DFT results

| compound | symmetry | case | functional | remark | result | observed |
|---|---|---|---|---|---|---|
| BaLaNiAsO6 | Cm | - | PBEsol | - | mass density 7.074 g/cm3; average nearest-neighbour interatomic distance 2.018 Å; lattice constant a 9.523 Å; unit cell dimension b 5.508 Å; c lattice constant 5.558 Å; lattice angle β of the conventional cell 125.5 degrees | - |
| Al2SSe2 | Immm | - | r2SCAN | - | mass density 4.078 g/cm3; average nearest-neighbour interatomic distance 2.470 Å; lattice constant a 3.515 Å; unit cell dimension b 5.190 Å; c lattice constant 10.89 Å; ⟨d⟩ from the Al site to its 6 NNs 2.517 Å | - |
| AlTi3Zr3Hf | P3m1 | - | r2SCAN | - | mass density 6.463 g/cm3; average nearest-neighbour interatomic distance 2.935 Å; lattice constant a 6.144 Å; c lattice constant 9.788 Å; ⟨d⟩ from the Al site to its 12 NNs 3.036 Å | - |
| In5SbAlN7 | R3m | - | r2SCAN | - | mass density 7.834 g/cm3; average nearest-neighbour interatomic distance 2.295 Å; lattice constant a 3.263 Å; c lattice constant 56.60 Å; ⟨d⟩ from the Sb site to its 6 NNs 2.427 Å | - |
| gamma-Si3N4 | Fd-3m | -0.8% uniaxial strain along [110] | HSE06 | - | mass density 4.092 g/cm3; average nearest-neighbour interatomic distance 1.793 Å; shortest center-to-vertex distance in the N coordination polyhedron 1.761 Å; longest N bond length in the first coordination shell 1.875 Å; avg. transverse strain εT 0.130 % | unstrained Si3N4 (γ (cubic spinel), Fd-3m): density 4.012 g/cm³ (polycrystal) |
| Be4RbP3 | R-3m | - | r2SCAN | - | mass density 2.741 g/cm3; average nearest-neighbour interatomic distance 2.286 Å; lattice constant a 3.673 Å; c lattice constant 33.35 Å; average Be-site bond length (first coordination sphere) 2.216 Å | - |
| ordered HgGaS1.5Se0.5 | R3m | - | r2SCAN+D3(BJ) | - | mass density 5.792 g/cm3; average nearest-neighbour interatomic distance 2.433 Å; lattice constant a 4.054 Å; c lattice constant 43.24 Å; ⟨d⟩ from the Hg site to its 4 NNs 2.562 Å | - |
| BiTaTi2Zr4 | Amm2 | - | r2SCAN | - | mass density 8.350 g/cm3; average nearest-neighbour interatomic distance 2.916 Å; lattice constant a 4.847 Å; unit cell dimension b 6.795 Å; c lattice constant 10.27 Å; ⟨d⟩ from the Ta site to its 14 NNs 3.228 Å | - |
| HgZnCd4Se6 | P1 | - | HSE06 | - | mass density 5.870 g/cm3; average nearest-neighbour interatomic distance 2.582 Å; lattice constant a 7.439 Å; unit cell dimension b 7.444 Å; c lattice constant 7.440 Å; ⟨d⟩ from the Se site to its 4 NNs 2.633 Å | - |
| Ni3Pd2PtCr4 | P4mm | - | PBEsol | not the ground state | mass density 10.91 g/cm3; average nearest-neighbour interatomic distance 2.498 Å; lattice constant a 2.560 Å; c lattice constant 18.38 Å; ⟨d⟩ from the Cr site to its 12 NNs 2.549 Å | - |
| C5H4N2Se2 | P2_1/m | - | r2SCAN+D3(BJ) | - | mass density 2.709 g/cm3; average nearest-neighbour interatomic distance 1.259 Å; lattice constant a 6.808 Å; unit cell dimension b 5.627 Å; c lattice constant 8.200 Å; lattice angle β of the conventional cell 102.7 degrees | - |
| W3VS2Se6 | P-6m2 | - | rev-vdW-DF2 | - | mass density 7.974 g/cm3; average nearest-neighbour interatomic distance 2.490 Å; lattice constant a 3.269 Å; c lattice constant 25.66 Å; ⟨d⟩ from the V site to its 6 NNs 2.481 Å | - |
| HfHgCu2S3Se | Cm | - | r2SCAN | - | mass density 6.448 g/cm3; average nearest-neighbour interatomic distance 2.370 Å; lattice constant a 7.957 Å; unit cell dimension b 7.986 Å; c lattice constant 6.776 Å; lattice angle β of the conventional cell 125.4 degrees | - |
| Al5CuNi2 | P2 | - | r2SCAN | - | mass density 4.989 g/cm3; average nearest-neighbour interatomic distance 2.517 Å; lattice constant a 4.552 Å; unit cell dimension b 5.201 Å; c lattice constant 4.628 Å; lattice angle β of the conventional cell 106.4 degrees | - |
| Hf2SnSrO6 | P4/mmm | - | r2SCAN | - | mass density 7.908 g/cm3; average nearest-neighbour interatomic distance 2.220 Å; lattice constant a 4.105 Å; c lattice constant 8.215 Å; ⟨d⟩ from the Sn site to its 12 NNs 2.921 Å | - |
| TlGeTe3 | P-31m | - | r2SCAN+rVV10 | - | mass density 6.836 g/cm3; average nearest-neighbour interatomic distance 2.657 Å; lattice constant a 7.258 Å; c lattice constant 7.027 Å; ⟨d⟩ from the Tl site to its 6 NNs 3.127 Å | - |
| ordered InAs0.5SbP2.5 | I-4m2 | - | PBEsol | - | mass density 4.961 g/cm3; average nearest-neighbour interatomic distance 2.541 Å; lattice constant a 4.639 Å; c lattice constant 21.87 Å; ⟨d⟩ from the Sb site to its 4 NNs 2.584 Å | - |
| Zn4CuIr3La2 | P-4m2 | - | r2SCAN | - | mass density 10.65 g/cm3; average nearest-neighbour interatomic distance 2.635 Å; lattice constant a 4.072 Å; c lattice constant 11.09 Å; average Zn-site bond length (first coordination sphere) 2.533 Å | - |
| CdGeO2 | Cm | - | r2SCAN+rVV10 | doubtful: the cells may differ in a second way, such as a distortion that only some of them made, so their differences needn't come from the stated change | mass density 6.615 g/cm3; lattice constant a 13.38 Å; unit cell dimension b 3.027 Å; c lattice constant 5.381 Å; ⟨d⟩ from the Cd site to its 4 NNs 2.339 Å | - |
| MnGeSe4 | C2/m | spins alternating (110) planes | rVV10 | - | mass density 5.532 g/cm3; average nearest-neighbour interatomic distance 2.517 Å | - |
| ordered Zr0.5Hf0.5SeTe | P2/m | - | r2SCAN+rVV10 | - | mass density 6.649 g/cm3; average nearest-neighbour interatomic distance 2.745 Å; lattice constant a 6.587 Å; unit cell dimension b 3.874 Å; c lattice constant 6.694 Å; lattice angle β of the conventional cell 93.01 degrees | - |
| SnZrTiS6 | R-3 | R-3-ordered, unlike-pair fraction 0% | r2SCAN+rVV10 | - | mass density 3.797 g/cm3; average nearest-neighbour interatomic distance 2.509 Å; lattice constant a 6.223 Å; c lattice constant 35.22 Å | - |
| Cd5Zn2Hf4 | P2/m | - | r2SCAN | - | mass density 10.71 g/cm3; average nearest-neighbour interatomic distance 2.796 Å; lattice constant a 7.450 Å; unit cell dimension b 3.063 Å; c lattice constant 9.581 Å; lattice angle β of the conventional cell 93.58 degrees | - |
| Ag2ZnPd4 | Immm | - | r2SCAN | - | mass density 10.93 g/cm3; average nearest-neighbour interatomic distance 2.720 Å; lattice constant a 2.893 Å; unit cell dimension b 3.629 Å; c lattice constant 20.45 Å; ⟨d⟩ from the Zn site to its 12 NNs 2.755 Å | - |